{"compound": "NbWS₄", "space_group": "#59", "method": "PBE+D3(BJ)", "remark": "doubtful", "electronic DOS in a window of about ±0.4 eV centered on the Fermi energy [states/eV per atom]": 0.427}
{"compound": "S-MgCuAl₂", "system": "Li_{Cu}, with 25% lithium", "method": "PBE+D3", "electronic DOS in a window of about ±0.4 eV centered on the Fermi energy [states/eV per atom]": 0.271}
{"compound": "MnP-type PdSi", "system": "C_{Si}, sublattice concentration 1/16", "method": "DFT-PBE", "electronic DOS in a window of about ±0.4 eV centered on the Fermi energy [states/eV per atom]": 0.303}
{"compound": "Ta2Nb3TiC6", "space_group": "Pm", "system": "Cl substituting for C (next to 1 Nb, 4 Ta and 1 Ti), 8.33% Cl", "method": "DFT (LDA)", "electronic DOS in a window of about ±0.4 eV centered on the Fermi energy [states/eV per atom]": 0.326}
{"compound": "NiAl₅", "space_group": "#10", "system": "Ni_{Al}× (next to 8 Al and 4 Ni), simulation box of 36 atoms", "method": "DFT-r2SCAN", "electronic DOS in a window of about ±0.4 eV centered on the Fermi energy [states/eV per atom]": 0.347}
{"compound": "Zr₂TaC", "space_group": "#194", "system": "Taᵢ×, simulation box of 32 atoms", "method": "DFT-r2SCAN", "electronic DOS in a window of about ±0.4 eV centered on the Fermi energy [states/eV per atom]": 0.618}
{"compound": "Ti₂PtNiSi₂", "space_group": "#31", "method": "DFT-PBE", "electronic DOS in a window of about ±0.4 eV centered on the Fermi energy [states/eV per atom]": 0.473}
{"compound": "ZrNi₄As₂", "space_group": "#136", "system": "Al_{Ni}, with 6.25% aluminum", "method": "BLYP", "electronic DOS in a window of about ±0.4 eV centered on the Fermi energy [states/eV per atom]": 0.658}
{"compound": "InAl₃N₃P", "space_group": "#8", "system": "Nᵢ×, simulation box of 24 atoms", "method": "DFT-PBEsol", "remark": "doubtful", "electronic DOS in a window of about ±0.4 eV centered on the Fermi energy [states/eV per atom]": 0.061}
{"compound": "D022 VAl₃", "system": "Nᵢ×, simulation box of 36 atoms", "method": "AM05", "electronic DOS in a window of about ±0.4 eV centered on the Fermi energy [states/eV per atom]": 0.370}
{"compound": "FeNi", "space_group": "#166", "system": "V_{Fe}×, simulation box of 32 atoms", "method": "r2SCAN+rVV10", "electronic DOS in a window of about ±0.4 eV centered on the Fermi energy [states/eV per atom]": 0.877, "spin polarization ratio near the Fermi energy [%]": -69.53, "total spin moment per cell [μB]": 53.36, "maximum local spin moment [μB]": 2.861}
{"compound": "HfZrV2S8", "system": "sheet", "method": "BLYP", "electronic DOS in a window of about ±0.4 eV centered on the Fermi energy [states/eV per atom]": 0.459, "spin polarization ratio near the Fermi energy [%]": 81.79, "maximum local spin moment [μB]": 1.042}